DFT results

We ran RPBE + transition-state theory with r2SCAN vibrations on Al3Nb in I4/mmm (stoichiometric crystal, D022 structure) (remark: the same calculation in r2SCAN missed its lab check on diffusion in compounds; leaves out a mechanism that could be faster; a lower path may exist) and found that its E_a of Nb net-transport diffusivity (not tracer) at 300 °C, ∥ c is 4.56 eV, its log10 D_Nb (cm²/s) at 100 °C, ∥ c, net transport, not tracer is -61.3, its log10 D_Nb (cm²/s) at 300 °C, ∥ c, net transport, not tracer is -39.8 and its log10 D_Nb (cm²/s) at 400 °C, ∥ c, net transport, not tracer is -33.9. When NbSi2 (niobium disilicide) in P6222 (off-stoichiometric, +0.2 at.% Nb) is calculated with RPBE + transition-state theory with r2SCAN vibrations (remark: the same calculation in r2SCAN missed its lab check on diffusion in compounds; a lower path may exist), the E_a of Nb net-transport diffusivity (not tracer) at 300 °C, ∥ c is 1.58 eV, the log10 D_Nb (cm²/s) at 100 °C, ∥ c, net transport, not tracer is -26.1, the log10 D_Nb (cm²/s) at 300 °C, ∥ c, net transport, not tracer is -18.5 and the log10 D_Nb (cm²/s) at 400 °C, ∥ c, net transport, not tracer is -16.5.